DFT results

r2SCAN run on a-Si–Y–O (21.7 at.% Si, 13.9 at.% Y and 64.3 at.% O) (remark: a learned potential made the glass) finished: E_form = -3.246 eV/atom